Computed values

[r2SCAN+rVV10] CaAl2Si2-type BaCd2As2: density ρ = 6.25 g/cm3, signed distance to the hull of all other phases (positive above) = -87 meV/atom, cohesion energy = 3.00 eV atom⁻¹
[r²SCAN] monoclinic InGa2Si3S3 in C2/m: density ρ = 3.50 g/cm3, signed distance to the hull of all other phases (positive above) = 26 meV/atom, cohesion energy = 3.92 eV atom⁻¹
[r2SCAN, at 300 K with vibrations] Mo2P3 in P-6m2: mean atomic volume at room temperature (r²SCAN, lattice vibrations included) = 15.68 A^3/atom
[DD-r2SCANH with spin-orbit coupling] tetragonal SiSeS in I4_122: excess of the smallest direct bandgap over the fundamental bandgap at the DD-r2SCANH level = 0.00 eV
[r²SCAN] trigonal TiNiP8 in P-31c: atomic volume = 15 A^3/atom
[r²SCAN] rhombohedral Ba3GeO in R-3c: atomic volume = 31 A^3/atom
[r²SCAN] Cu4SeS in C2221: atomic volume = 15 A^3/atom
[r2SCAN+rVV10] cubic Tl3InCl4 in Im-3m: net spin moment = 0.0 Bohr magnetons per atom
[PBEsol] tetragonal CaPt2Al2 in I4/mmm: density ρ = 8.70 g/cm3, Fermi-level density of states = 0.41 per eV per atom
[rev-vdW-DF2] monoclinic antimony phosphate (SbPO4) in P2_1/m: density ρ = 4.38 g/cm3, signed distance to the hull of all other phases (positive above) = -70 meV/atom [experimental value: density = 4.45 g/cm³ (X-ray density)]
[PBEsol, from the optical spectrum] tetragonal CaCu2Ga2 in I4/mmm, wavelength: 633, thickness: 10: plasma frequency ωp of the free electrons = 6.72 eV
[r²SCAN] tetragonal NaZrMnH6 in P4/nmm: net spin moment = 0.0 Bohr magnetons per atom
[PBEsol] hexagonal Li2Rh2PdZn in P-6m2: electrical resistivity of a square nanowire 8 nm wide at room temperature = 12.6 uOhm cm
[r2SCAN+rVV10] orthorhombic SrTe2I in Cmcm: transport spin polarization (negative if minority spins dominate) = 0.0 %, RMS Fermi velocity vF,rms = 16.24 10⁵ m/s, minimum plasma frequency over all directions = 0.08 eV, ρλ figure of merit = 22.1 10⁻¹⁶ Ω m², minimum ρλ over the transport axes = 14.6 10⁻¹⁶ Ω m², largest plasma energy ħω_p along any direction = 7.39 eV
[r2SCAN+D4] CdCl2 in R-3m: ω_max(Γ) without LO-TO splitting = 230 1/cm, wavenumber of the most intense Raman band = 230 1/cm, absolute Raman efficiency of the dominant line at wavenumbers greater than 50 cm⁻¹ = 256.0 10⁻⁹ per cm and steradian, Raman efficiency summed over all non-longitudinal modes above 50 cm⁻¹ = 379.3 10⁻⁹ per cm and steradian, area fraction of the most intense Raman band among all bands above 50 cm⁻¹ (excluding longitudinal modes) = 67 %
[anisotropic Eliashberg theory in r2SCAN] rhombohedral Zn8Al in R-3m: anisotropic Eliashberg Tc (r2SCAN) = 0.8 K
[r²SCAN] tetragonal RbC2O2 in I4/mmm: calculated direct gap Eg^dir = 3.04 eV
[r²SCAN] hexagonal TiMoP in P-62m: atomic volume = 14 A^3/atom
[r2SCAN+rVV10] tetragonal AgZn2GaTe4 in I-4: density ρ = 5.84 g/cm3, signed distance to the hull of all other phases (positive above) = 14 meV/atom, cohesion energy = 2.85 eV atom⁻¹
[r2SCAN+rVV10] rhombohedral Cs4CdGe3Cl12 in R3m: atomic volume = 30 A^3/atom
[r²SCAN] rhombohedral scandium aluminate (ScAlO3) in R-3: density ρ = 3.97 g/cm3, signed distance to the hull of all other phases (positive above) = 69 meV/atom, cohesion energy = 6.74 eV atom⁻¹ [experimental value: ScAlO3 (perovskite, Pnma): density = 4.28 g/cm³]
[r²SCAN] tetragonal LiSr2PdH6 in P4/mmm: phonon-limited resistivity at room temperature along the most conductive direction (r2SCAN) = 44.06 uOhm cm, resistivity anisotropy ρ_max/ρ_min (r2SCAN) = 2.35, phonon-limited resistivity at 77 K from the Ziman formula (r2SCAN) = 4.99 uOhm cm, temperature coefficient of the phonon-limited resistivity at room temperature = 0.556 % per K, Drude momentum relaxation time at room temperature calculated with r²SCAN = 8.8 fs, plasma energy ħω_p (r2SCAN) = 3.20 eV
[r²SCAN] Li2ZnSiTe4 in I-42m: net spin moment = 0.0 Bohr magnetons per atom
[the Wannier-Mott model (on r2SCAN's masses and permittivity)] trigonal NaSiC2 in P-3m1 (remark: by the Wannier-Mott model): calculated exciton binding energy included in the optical gap = 0.07 eV